Simulation summary

crystal  symmetry  case  method  remark  result
Zn₅HgS₃Te₃  P3m1, No. 156  neutral zinc on the tellurium site (site 2 of 3), simulation box of 36 atoms  GGA-PBEsol  doubtful: the moment doesn't fit the electron count, so bands are partly filled on this k-mesh  M_tot per cell 1.129 Bohr magnetons; largest atomic spin magnetic moment 0.121 Bohr magnetons
Ba3SiO5  P-43m  Al substituting for Si, 1 in 4  r²SCAN+D4  -  M_tot per cell 1 Bohr magnetons; largest atomic spin magnetic moment 0.234 Bohr magnetons
hexagonal GeSb₄Te₇  P3̄m1, No. 164  selenium on the germanium site, sublattice concentration 1/4  rVV10  doubtful  M_tot per cell 0.208 Bohr magnetons; largest atomic spin magnetic moment 0.067 Bohr magnetons
SrCaPb2Te4  P2/m  Al substituting for Pb (site 1 of 2), 1 in 8  GGA-PBEsol  doubtful  M_tot per cell 0.333 Bohr magnetons; largest atomic spin magnetic moment 0.110 Bohr magnetons
chalcopyrite ZnSiP₂  I4̄2d, No. 122  iridium on the silicon site, sublattice concentration 1/10  optB88-vdW  -  M_tot per cell 0.995 Bohr magnetons; largest atomic spin magnetic moment 0.314 Bohr magnetons
palmierite-type Nb₂Ba₃O₈  -  hydrogen on the oxygen site (2-fold site), sublattice concentration 1/16  r²SCAN  -  M_tot per cell 1 Bohr magnetons; largest atomic spin magnetic moment 0.266 Bohr magnetons
Ba3SeF3  R-3  Sb substituting for Se, 1 in 4  LDA  doubtful: the moment doesn't fit the electron count, so bands are partly filled on this k-mesh  M_tot per cell 0.857 Bohr magnetons; largest atomic spin magnetic moment 0.097 Bohr magnetons
Ag₂Pd₉Cr  P4/mmm, No. 123  cadmium on the palladium site (site 1 of 4), sublattice concentration 1/18  GAM  not the ground state; doubtful  M_tot per cell 6.96 Bohr magnetons
WFeBa₂O₆ double perovskite  Fm3̄m, No. 225  bismuth on the iron site, sublattice concentration 1/4  r²SCAN+rVV10  -  M_tot per cell 11 Bohr magnetons; largest atomic spin magnetic moment 3.584 Bohr magnetons
RaB₂PbO₆  R3̄, No. 148  zinc on the boron site, sublattice concentration 1/8  r²SCAN+rVV10  -  M_tot per cell 1 Bohr magnetons; largest atomic spin magnetic moment 0.204 Bohr magnetons
MgCdSSe  Cm  neutral Mg vacancy (next to 1 S and 3 Se), 36-atom cell  LAK  -  M_tot per cell 2 Bohr magnetons; largest atomic spin magnetic moment 0.328 Bohr magnetons
antiferrodistortive TiSrO₃  -  yttrium on the strontium site, sublattice concentration 1/8  r²SCAN  doubtful  M_tot per cell 0.407 Bohr magnetons; largest atomic spin magnetic moment 0.043 Bohr magnetons
Al₄In₂N₅As  P3m1, No. 156  neutral missing indium atom (site 1 of 2), simulation box of 48 atoms  r²SCAN+D4  doubtful: the moment doesn't fit the electron count, so bands are partly filled on this k-mesh  M_tot per cell 1.25 Bohr magnetons; largest atomic spin magnetic moment 0.356 Bohr magnetons
Au₂Cs₃I  P4/mmm, No. 123  zinc on the gold site, 12.5% Zn-doped  TASK  doubtful  M_tot per cell 1.001 Bohr magnetons
Ni2GeO4  Fd-3m  B substituting for Ge, 1 in 4  r²SCAN  doubtful: the moment doesn't fit the electron count, so bands are partly filled on this k-mesh  M_tot per cell 16.46 Bohr magnetons; largest atomic spin magnetic moment 1.698 Bohr magnetons
Cd3PI3  Pm  Si substituting for P, 1 in 4  GGA-PBEsol  doubtful: the moment doesn't fit the electron count, so bands are partly filled on this k-mesh  M_tot per cell 0.629 Bohr magnetons; largest atomic spin magnetic moment 0.130 Bohr magnetons
PtRb₂Te₂  C2/m, No. 12  iron on the platinum site, sublattice concentration 1/7  r²SCAN  doubtful: the run may have ended in a false, metastable or unconverged electronic or spin state  M_tot per cell 2 Bohr magnetons; largest atomic spin magnetic moment 2.248 Bohr magnetons
CuNi₂Ru  Cm, No. 8  zinc on the copper site, sublattice concentration 1/9  GAM  doubtful  M_tot per cell 17.28 Bohr magnetons
fcc Co  -  zirconium substitutional, sublattice concentration 1/27  GGA-PBEsol  doubtful  M_tot per cell 39.33 Bohr magnetons
VMgO₃  Cmcm, No. 63  sulfur on the oxygen site (2-fold site), sublattice concentration 1/24  r²SCAN  -  M_tot per cell 8 Bohr magnetons; largest atomic spin magnetic moment 0.950 Bohr magnetons
Bi₂OS₂  P4/nmm, No. 129  phosphorus on the sulfur site (1-fold site), 25% P-doped  r²SCAN+D3(BJ)  doubtful  M_tot per cell 1 Bohr magnetons; largest atomic spin magnetic moment 0.541 Bohr magnetons
AuBa₂O₂Cl  R3̄m, No. 166  neutral missing barium atom, simulation box of 42 atoms  r²SCAN  -  M_tot per cell 2 Bohr magnetons; largest atomic spin magnetic moment 0.250 Bohr magnetons
KRb₃S₂  P4̄m2, No. 115  bismuth on the sulfur site, sublattice concentration 1/8  GGA-PBEsol  -  M_tot per cell 1 Bohr magnetons; largest atomic spin magnetic moment 0.563 Bohr magnetons
Ga7AlSe8  P3m1  neutral Se-on-Ga antisite (site 6 of 7), 48-atom cell  rVV10  doubtful: the moment doesn't fit the electron count, so bands are partly filled on this k-mesh  M_tot per cell 0.808 Bohr magnetons; largest atomic spin magnetic moment 0.172 Bohr magnetons
Al₃In₂PAs₄  R3m, No. 160  neutral missing aluminum atom (next to 3 As and 1 P), simulation box of 40 atoms  AM05  doubtful  M_tot per cell 1.066 Bohr magnetons
FeLa₂LiO₆  R3̄, No. 148  lutetium on the lanthanum site, 25% Lu-doped  optB88-vdW  not the ground state  M_tot per cell 6 Bohr magnetons; largest atomic spin magnetic moment 2.327 Bohr magnetons
YSr₂AsO₆  R3̄, No. 148  neutral missing strontium atom, simulation box of 30 atoms  r²SCAN+D3(BJ)  -  M_tot per cell 2 Bohr magnetons; largest atomic spin magnetic moment 0.314 Bohr magnetons
PdPtTi₂Ge₂  Pm, No. 6  neutral missing germanium atom (site 7 of 8), simulation box of 48 atoms  HSEsol  doubtful  M_tot per cell 0.500 Bohr magnetons; largest atomic spin magnetic moment 0.263 Bohr magnetons
β-SeO₂  -  iron on the selenium site (site 1 of 2), 6.25% Fe-doped  r²SCAN+rVV10  -  M_tot per cell 4 Bohr magnetons; largest atomic spin magnetic moment 2.940 Bohr magnetons
Rb2AgCoCl6  Fm-3m  neutral Ag vacancy, 40-atom cell  HLE16  doubtful: the moment doesn't fit the electron count, so bands are partly filled on this k-mesh  M_tot per cell 14.25 Bohr magnetons; largest atomic spin magnetic moment 2.600 Bohr magnetons
AgCNS  Pnnm, No. 58  selenium on the nitrogen site, 12.5% Se-doped  r²SCAN  -  M_tot per cell 1 Bohr magnetons; largest atomic spin magnetic moment 0.359 Bohr magnetons
AlCo₄Sc  F4̄3m, No. 216  -  r²SCAN  -  M_tot per cell 23.53 Bohr magnetons; largest atomic spin magnetic moment 1.704 Bohr magnetons